{"compound": "AlCaNi2", "space_group": "No. 51", "method": "r²SCAN, quasi-harmonic to first order", "average linear CTE at 300 K (r2SCAN) [×10⁻⁶ K⁻¹]": 13.66, "mean linear CTE (300–1000 K, r2SCAN) [×10⁻⁶ K⁻¹]": 14.5, "thermodynamic Gruneisen parameter γ_th at T = 300 K from the r2SCAN meta-GGA": 1.17, "r2SCAN thermal pressure coefficient at 300 K [MPa/K]": 2.70}
{"compound": "Mg4Se5Zn", "space_group": "No. 36", "method": "r²SCAN, quasi-harmonic to first order", "average linear CTE at 300 K (r2SCAN) [×10⁻⁶ K⁻¹]": 6.3, "mean linear CTE (300–1000 K, r2SCAN) [×10⁻⁶ K⁻¹]": 7.0, "thermodynamic Gruneisen parameter γ_th at T = 300 K from the r2SCAN meta-GGA": 0.65, "r2SCAN thermal pressure coefficient at 300 K [MPa/K]": 0.97}
{"compound": "B2 IrAl", "space_group": "Pm-3m", "method": "r²SCAN, quasi-harmonic to first order", "average linear CTE at 300 K (r2SCAN) [×10⁻⁶ K⁻¹]": 7.6, "mean linear CTE (300–1000 K, r2SCAN) [×10⁻⁶ K⁻¹]": 8.3, "thermodynamic Gruneisen parameter γ_th at T = 300 K from the r2SCAN meta-GGA": 2.04, "r2SCAN thermal pressure coefficient at 300 K [MPa/K]": 5.63}
{"compound": "HfN4Ti3", "space_group": "No. 221", "method": "r²SCAN, quasi-harmonic to first order", "average linear CTE at 300 K (r2SCAN) [×10⁻⁶ K⁻¹]": 8.2, "mean linear CTE (300–1000 K, r2SCAN) [×10⁻⁶ K⁻¹]": 9.6, "thermodynamic Gruneisen parameter γ_th at T = 300 K from the r2SCAN meta-GGA": 2.15, "r2SCAN thermal pressure coefficient at 300 K [MPa/K]": 6.86}
{"compound": "Ba4Si23", "space_group": "Pm-3n", "method": "r²SCAN, quasi-harmonic to first order", "average linear CTE at 300 K (r2SCAN) [×10⁻⁶ K⁻¹]": 14.25, "mean linear CTE (300–1000 K, r2SCAN) [×10⁻⁶ K⁻¹]": 15.5, "thermodynamic Gruneisen parameter γ_th at T = 300 K from the r2SCAN meta-GGA": 1.87, "r2SCAN thermal pressure coefficient at 300 K [MPa/K]": 3.38, "observed": "linear thermal expansion coefficient = 12 10⁻⁶/K (type I clathrate, 298 K)"}
{"compound": "KTa3O8", "space_group": "P21/c", "method": "r²SCAN, quasi-harmonic to first order", "average linear CTE at 300 K (r2SCAN) [×10⁻⁶ K⁻¹]": 8.5, "mean linear CTE (300–1000 K, r2SCAN) [×10⁻⁶ K⁻¹]": 9.4, "thermodynamic Gruneisen parameter γ_th at T = 300 K from the r2SCAN meta-GGA": 0.92, "r2SCAN thermal pressure coefficient at 300 K [MPa/K]": 2.22}
{"compound": "scheelite-type GeHfO4", "method": "r²SCAN, quasi-harmonic to first order", "average linear CTE at 300 K (r2SCAN) [×10⁻⁶ K⁻¹]": 4.7, "mean linear CTE (300–1000 K, r2SCAN) [×10⁻⁶ K⁻¹]": 6.0, "thermodynamic Gruneisen parameter γ_th at T = 300 K from the r2SCAN meta-GGA": 1.13, "r2SCAN thermal pressure coefficient at 300 K [MPa/K]": 3.24}
{"compound": "BCo6Ta2", "space_group": "No. 225", "method": "r²SCAN, quasi-harmonic to first order", "average linear CTE at 300 K (r2SCAN) [×10⁻⁶ K⁻¹]": 8.2, "mean linear CTE (300–1000 K, r2SCAN) [×10⁻⁶ K⁻¹]": 8.8, "thermodynamic Gruneisen parameter γ_th at T = 300 K from the r2SCAN meta-GGA": 1.71, "r2SCAN thermal pressure coefficient at 300 K [MPa/K]": 5.59}
{"compound": "AsCaRh6Si3", "space_group": "No. 187", "method": "r²SCAN, quasi-harmonic to first order", "average linear CTE at 300 K (r2SCAN) [×10⁻⁶ K⁻¹]": 8.7, "mean linear CTE (300–1000 K, r2SCAN) [×10⁻⁶ K⁻¹]": 9.35, "thermodynamic Gruneisen parameter γ_th at T = 300 K from the r2SCAN meta-GGA": 1.98, "r2SCAN thermal pressure coefficient at 300 K [MPa/K]": 5.10}
{"compound": "CoMoSi", "space_group": "No. 62", "method": "r²SCAN, quasi-harmonic to first order", "average linear CTE at 300 K (r2SCAN) [×10⁻⁶ K⁻¹]": 5.86, "mean linear CTE (300–1000 K, r2SCAN) [×10⁻⁶ K⁻¹]": 6.4, "thermodynamic Gruneisen parameter γ_th at T = 300 K from the r2SCAN meta-GGA": 1.44, "r2SCAN thermal pressure coefficient at 300 K [MPa/K]": 4.21}
{"compound": "cristobalite-type AsBO4", "method": "r²SCAN, quasi-harmonic to first order", "average linear CTE at 300 K (r2SCAN) [×10⁻⁶ K⁻¹]": 5.3, "mean linear CTE (300–1000 K, r2SCAN) [×10⁻⁶ K⁻¹]": 7.5, "thermodynamic Gruneisen parameter γ_th at T = 300 K from the r2SCAN meta-GGA": 0.41, "r2SCAN thermal pressure coefficient at 300 K [MPa/K]": 0.86}
{"compound": "Co13Ni16", "space_group": "No. 217", "method": "r²SCAN, quasi-harmonic to first order", "average linear CTE at 300 K (r2SCAN) [×10⁻⁶ K⁻¹]": 11.4, "mean linear CTE (300–1000 K, r2SCAN) [×10⁻⁶ K⁻¹]": 12.1, "thermodynamic Gruneisen parameter γ_th at T = 300 K from the r2SCAN meta-GGA": 1.99, "r2SCAN thermal pressure coefficient at 300 K [MPa/K]": 7.15}
{"compound": "σ-Nb2Rh", "method": "r²SCAN, quasi-harmonic to first order", "average linear CTE at 300 K (r2SCAN) [×10⁻⁶ K⁻¹]": 7.1, "mean linear CTE (300–1000 K, r2SCAN) [×10⁻⁶ K⁻¹]": 7.4, "thermodynamic Gruneisen parameter γ_th at T = 300 K from the r2SCAN meta-GGA": 1.92, "r2SCAN thermal pressure coefficient at 300 K [MPa/K]": 4.66}
{"compound": "Al5S21Y9", "space_group": "No. 146", "method": "r²SCAN, quasi-harmonic to first order", "average linear CTE at 300 K (r2SCAN) [×10⁻⁶ K⁻¹]": 10.2, "mean linear CTE (300–1000 K, r2SCAN) [×10⁻⁶ K⁻¹]": 11.0, "thermodynamic Gruneisen parameter γ_th at T = 300 K from the r2SCAN meta-GGA": 1.142, "r2SCAN thermal pressure coefficient at 300 K [MPa/K]": 2.00}
{"compound": "BNbO4", "space_group": "No. 141", "method": "r²SCAN, quasi-harmonic to first order", "average linear CTE at 300 K (r2SCAN) [×10⁻⁶ K⁻¹]": 3.3, "mean linear CTE (300–1000 K, r2SCAN) [×10⁻⁶ K⁻¹]": 4.9, "thermodynamic Gruneisen parameter γ_th at T = 300 K from the r2SCAN meta-GGA": 0.94, "r2SCAN thermal pressure coefficient at 300 K [MPa/K]": 2.63}
{"compound": "RhSi", "space_group": "Pnma", "method": "r²SCAN, quasi-harmonic to first order", "average linear CTE at 300 K (r2SCAN) [×10⁻⁶ K⁻¹]": 8.7, "mean linear CTE (300–1000 K, r2SCAN) [×10⁻⁶ K⁻¹]": 9.7, "thermodynamic Gruneisen parameter γ_th at T = 300 K from the r2SCAN meta-GGA": 1.92, "r2SCAN thermal pressure coefficient at 300 K [MPa/K]": 5.12}
{"compound": "Hf2Se3", "space_group": "No. 9", "method": "r²SCAN, quasi-harmonic to first order", "average linear CTE at 300 K (r2SCAN) [×10⁻⁶ K⁻¹]": 10.3, "mean linear CTE (300–1000 K, r2SCAN) [×10⁻⁶ K⁻¹]": 10.7, "thermodynamic Gruneisen parameter γ_th at T = 300 K from the r2SCAN meta-GGA": 1.29, "r2SCAN thermal pressure coefficient at 300 K [MPa/K]": 2.27}
{"compound": "CSc2Sn MAX phase", "method": "r²SCAN, quasi-harmonic to first order", "average linear CTE at 300 K (r2SCAN) [×10⁻⁶ K⁻¹]": 10.2, "mean linear CTE (300–1000 K, r2SCAN) [×10⁻⁶ K⁻¹]": 11.17, "thermodynamic Gruneisen parameter γ_th at T = 300 K from the r2SCAN meta-GGA": 1.53, "r2SCAN thermal pressure coefficient at 300 K [MPa/K]": 3.00}
{"compound": "HfZr3N4", "space_group": "P-3m1", "method": "r²SCAN, quasi-harmonic to first order", "average linear CTE at 300 K (r2SCAN) [×10⁻⁶ K⁻¹]": 6.1, "mean linear CTE (300–1000 K, r2SCAN) [×10⁻⁶ K⁻¹]": 7.2, "thermodynamic Gruneisen parameter γ_th at T = 300 K from the r2SCAN meta-GGA": 1.74, "r2SCAN thermal pressure coefficient at 300 K [MPa/K]": 4.64}
{"compound": "antiperovskite Y3TlC", "space_group": "Pm-3m", "method": "r²SCAN, quasi-harmonic to first order", "average linear CTE at 300 K (r2SCAN) [×10⁻⁶ K⁻¹]": 8.53, "mean linear CTE (300–1000 K, r2SCAN) [×10⁻⁶ K⁻¹]": 9.1, "thermodynamic Gruneisen parameter γ_th at T = 300 K from the r2SCAN meta-GGA": 1.31, "r2SCAN thermal pressure coefficient at 300 K [MPa/K]": 2.10}
{"compound": "GdO3V", "space_group": "No. 62", "method": "r²SCAN, quasi-harmonic to first order", "average linear CTE at 300 K (r2SCAN) [×10⁻⁶ K⁻¹]": 4.2, "mean linear CTE (300–1000 K, r2SCAN) [×10⁻⁶ K⁻¹]": 4.3, "thermodynamic Gruneisen parameter γ_th at T = 300 K from the r2SCAN meta-GGA": 0.80, "r2SCAN thermal pressure coefficient at 300 K [MPa/K]": 2.32}
{"compound": "AlB3Sc", "space_group": "No. 166", "method": "r²SCAN, quasi-harmonic to first order", "average linear CTE at 300 K (r2SCAN) [×10⁻⁶ K⁻¹]": 7.7, "mean linear CTE (300–1000 K, r2SCAN) [×10⁻⁶ K⁻¹]": 9.8, "thermodynamic Gruneisen parameter γ_th at T = 300 K from the r2SCAN meta-GGA": 1.43, "r2SCAN thermal pressure coefficient at 300 K [MPa/K]": 3.84}
{"compound": "Ca2HfO4", "space_group": "No. 55", "method": "r²SCAN, quasi-harmonic to first order", "average linear CTE at 300 K (r2SCAN) [×10⁻⁶ K⁻¹]": 10.0, "mean linear CTE (300–1000 K, r2SCAN) [×10⁻⁶ K⁻¹]": 11.4, "thermodynamic Gruneisen parameter γ_th at T = 300 K from the r2SCAN meta-GGA": 1.56, "r2SCAN thermal pressure coefficient at 300 K [MPa/K]": 3.93}
{"compound": "MgTa2N3", "space_group": "P63/mcm", "method": "r²SCAN, quasi-harmonic to first order", "average linear CTE at 300 K (r2SCAN) [×10⁻⁶ K⁻¹]": 5.6, "mean linear CTE (300–1000 K, r2SCAN) [×10⁻⁶ K⁻¹]": 7.01, "thermodynamic Gruneisen parameter γ_th at T = 300 K from the r2SCAN meta-GGA": 1.67, "r2SCAN thermal pressure coefficient at 300 K [MPa/K]": 4.86}
{"compound": "cubic perovskite O3SiSr", "method": "r²SCAN, quasi-harmonic to first order", "average linear CTE at 300 K (r2SCAN) [×10⁻⁶ K⁻¹]": 10.3, "mean linear CTE (300–1000 K, r2SCAN) [×10⁻⁶ K⁻¹]": 12.4, "thermodynamic Gruneisen parameter γ_th at T = 300 K from the r2SCAN meta-GGA": 2.23, "r2SCAN thermal pressure coefficient at 300 K [MPa/K]": 6.84}
{"compound": "InNbO4", "space_group": "P2/c", "method": "r²SCAN, quasi-harmonic to first order", "average linear CTE at 300 K (r2SCAN) [×10⁻⁶ K⁻¹]": 4.5, "mean linear CTE (300–1000 K, r2SCAN) [×10⁻⁶ K⁻¹]": 5.7, "thermodynamic Gruneisen parameter γ_th at T = 300 K from the r2SCAN meta-GGA": 0.92, "r2SCAN thermal pressure coefficient at 300 K [MPa/K]": 2.39}
{"compound": "Fe3Co4Al", "space_group": "P4/mmm", "method": "r²SCAN, quasi-harmonic to first order", "average linear CTE at 300 K (r2SCAN) [×10⁻⁶ K⁻¹]": 8.45, "mean linear CTE (300–1000 K, r2SCAN) [×10⁻⁶ K⁻¹]": 9.2, "thermodynamic Gruneisen parameter γ_th at T = 300 K from the r2SCAN meta-GGA": 1.56, "r2SCAN thermal pressure coefficient at 300 K [MPa/K]": 5.02}
{"compound": "σ-Nb2Pt", "method": "r²SCAN, quasi-harmonic to first order", "average linear CTE at 300 K (r2SCAN) [×10⁻⁶ K⁻¹]": 7.1, "mean linear CTE (300–1000 K, r2SCAN) [×10⁻⁶ K⁻¹]": 7.4, "thermodynamic Gruneisen parameter γ_th at T = 300 K from the r2SCAN meta-GGA": 2.02, "r2SCAN thermal pressure coefficient at 300 K [MPa/K]": 4.80}
{"compound": "B1 NY", "method": "r²SCAN, quasi-harmonic to first order", "average linear CTE at 300 K (r2SCAN) [×10⁻⁶ K⁻¹]": 8.5, "mean linear CTE (300–1000 K, r2SCAN) [×10⁻⁶ K⁻¹]": 9.4, "thermodynamic Gruneisen parameter γ_th at T = 300 K from the r2SCAN meta-GGA": 1.81, "r2SCAN thermal pressure coefficient at 300 K [MPa/K]": 4.24}
{"compound": "MnFeSi2", "space_group": "P21", "method": "r²SCAN, quasi-harmonic to first order", "average linear CTE at 300 K (r2SCAN) [×10⁻⁶ K⁻¹]": 10.8, "mean linear CTE (300–1000 K, r2SCAN) [×10⁻⁶ K⁻¹]": 12.13, "thermodynamic Gruneisen parameter γ_th at T = 300 K from the r2SCAN meta-GGA": 1.83, "r2SCAN thermal pressure coefficient at 300 K [MPa/K]": 5.83}
{"compound": "Rb2Li2GeO4", "space_group": "P-1", "method": "r²SCAN, quasi-harmonic to first order", "average linear CTE at 300 K (r2SCAN) [×10⁻⁶ K⁻¹]": 24.3, "thermodynamic Gruneisen parameter γ_th at T = 300 K from the r2SCAN meta-GGA": 1.49, "r2SCAN thermal pressure coefficient at 300 K [MPa/K]": 3.21}
{"compound": "Nb3Te4", "space_group": "No. 176", "method": "r²SCAN, quasi-harmonic to first order", "average linear CTE at 300 K (r2SCAN) [×10⁻⁶ K⁻¹]": 10.2, "mean linear CTE (300–1000 K, r2SCAN) [×10⁻⁶ K⁻¹]": 10.5, "thermodynamic Gruneisen parameter γ_th at T = 300 K from the r2SCAN meta-GGA": 1.19, "r2SCAN thermal pressure coefficient at 300 K [MPa/K]": 1.79}